Q: What does PBEsol ΔSCF on r2SCAN+rVV10 geometries give for a surface Al atom (bonded to F and 3 O, and to F of the adsorbate; 3.5 Å below the adsorbate-free surface's top heavy atom) beside reacted MoF6 (turned into F6MoO (with O from the slab, on Al)) on Al2O3 (amorphous, 7.2 surface F per nm²) (coverage 0.90 per nm²) (remark: its lab check passed, but had no case like this; one small patch, and a learned potential made the glass; the surface is metastable, as it has a lower form; other products may be lower)?
A: The ΔE_B(Al 2p3/2) relative to the substrate line is 0.26 eV.

Task: estimate the detailed balance with unit sticking on optB88-vdW//rev-vdW-DF2 result for CH3Cl/Co(0001) (remark: the same calculation in rev-vdW-DF2 missed its lab check on binding energies).
Answer: log10 k_des (s⁻¹) at 200 °C 10.1, log10 k_des (s⁻¹) at 300 °C 10.9 and log10 k_des (s⁻¹) at 400 °C 11.4

Q: What does rev-vdW-DF2//r2SCAN+rVV10 give for the reaction NH2(surface) + HCl(g) → Cl(surface) + NH3(g) on β-Si3N4(0001) with 6.0 NH2 and 6.0 NH per nm², after replacing 6.0 NH2 per nm² by Cl (1.50 nm² cell) (remark: not checked against measurements)?
A: The mean reaction energy between zero coverage and this coverage is -0.34 eV and the coverage-averaged reaction energy, 4.0 nm⁻² → this coverage is -0.23 eV.

Q: What does PBE0-D3(BJ) give for the gas-phase reaction ZrEt(OMe)3 → ZrEt(OMe)2 + OMe?
A: The Zr-O bond distance to the departing ligand in the reactant complex is 1.922 angstrom, the summed Wiberg-Mayer bond order to the departing ligand is 0.98, the k_rel (relaxed force constant) of the bond undergoing dissociation is 375 N/m, the total Bader charge of the departing ligand in the reactant complex is -0.66 e and the vertical bond dissociation energy, electronic energy only is 512 kJ mol⁻¹.

Q: What does r2SCAN+rVV10 on rescaled rev-vdW-DF2 geometries give for B in place of one Si atom 3.4 Å below the Si/Ti-terminated TiSi(210) surface (axes b < c < a) (remark: the same calculation in rev-vdW-DF2 missed its lab check on pure metals)?
A: The substitution energy of B for Si (B referenced to gas-phase BH3 minus 3/2 H2, Si to solid Si) is -0.62 eV and the segregation energy E_seg with respect to the same type of site at a depth of 5.0 Å (negative if this site is favoured) is -0.11 eV.

Task: estimate the r2SCAN+rVV10 result for the reaction EtSH → SEt* + H* (dissociative adsorption) on bare Cu(111) (0.88 nm² cell).
Answer: Bader charge of the reacting S atom at the transition state -0.25 e and Bader charge of the reacting H atom at the transition state -0.04 e

Task: estimate the r2SCAN-D4//ωB97X-D3(BJ) result for the gas-phase dissociative ionization e⁻ + Pd(allyl)H → Pd(allyl)⁺ + H + 2 e⁻ (remark: not checked against measurements).
Answer: thermochemical onset at 0 K 9.22 eV

Task: estimate the LC-ωPBE-D3(BJ)/SMD//B3LYP-D4 result for the aqueous oxidation of the Si-Sb bond of SiH2(OH)-SbH2 (a cluster model of antimony-doped silicon) by H2O2 (3 further explicit waters, etchant at 1 mol/L, an alternative to the lowest path found, one-step oxidation) (remark: this method missed its lab check).
Answer: free energy of activation ΔG_act (25 °C, max. rise from reactants or any prior minimum) 112.5 kJ mol⁻¹

Q: What does HSE06 give for a native oxygen interstitial in HfO2 [No. 29] (charge +1, spin 1/2, about C1 symmetry, nucleus: O with 4 Hf at 2.13 to 2.30 Å, 2.54 Å from the atom with the most spin) (remark: this charge is never the stable one; the electron may be partly the host's own)?
A: The smallest-magnitude principal value of the ¹⁷O hyperfine tensor is -0.70 MHz, the principal component of A(¹⁷O) with the second-largest magnitude is -0.88 MHz, the ¹⁷O A-tensor eigenvalue of largest magnitude is -9.22 MHz and the core spin-polarisation contribution to A_iso(¹⁷O) is 2.04 MHz.

Q: What does transition-state theory on optB88-vdW//r2SCAN+rVV10 give for the reaction OH* + aniline → NHPh* + H2O on TiN(111), with a full layer of O in the places of the next N, and H on one O in three (0.93 nm² cell, gas at 10 Pa) (remark: r2SCAN+rVV10 missed its lab check on sticking probabilities)?
A: The Arrhenius activation energy at 250 °C, relative to the adsorbed state is 3.39 eV, the log10(k/s⁻¹) from the adsorbed state at 250 °C is -20.4, the log10 k_r (reverse reaction, k_r in s⁻¹) at 250 °C is -6.2 and the log10 of the reaction probability per impingement at T = 250 °C is -28.7.

Q: What does HSE06 on r2SCAN geometries give for an In atom (bonded to 6 O at 2.03 to 2.58 Å) in amorphous phase of In-Ga-Zn-O with 1:2:1 cation stoichiometry (defect-free, quenched sample 3) (remark: such values missed their lab check, which had only other elements; a learned potential made the glass; the sign means little, as η is near 1)?
A: The ¹¹⁵In quadrupolar coupling constant C_Q is 329 MHz.

Q: What does transition-state theory on rev-vdW-DF2//r2SCAN+rVV10 give for the reaction SiH4(g) + Cl* → SiH3* + HCl(g) (exchange with a surface group; the two bonds swap partners) at a surface Si atom on chlorine-covered silicon (110) surface (1.25 nm² cell) (remark: not checked against measurements; includes the strain of a crowded layer)?
A: The log10(rate/s⁻¹) per free site from the gas at 1 Torr, 400 °C is -21.8, the log10(rate/s⁻¹) per free site from the gas at 1 Torr, 600 °C is -16.2, the log10(rate/s⁻¹) per free site from the gas at 1 Torr, 800 °C is -12.6 and the log10(rate/s⁻¹) per free site from the gas at 1 Torr, 1000 °C is -10.1.